* LiGeTaO5 (Cc): r²SCAN D<sub>calc</sub> 5.54 g/cm3, signed distance to the hull of all other phases (positive above) 15 meV/atom, cohesion energy 5.96 eV atom⁻¹
* CsInBr<sub>3</sub> (I4/m): r2SCAN+rVV10 D<sub>calc</sub> 4.38 g/cm3, signed distance to the hull of all other phases (positive above) 21 meV/atom, cohesion energy 2.99 eV atom⁻¹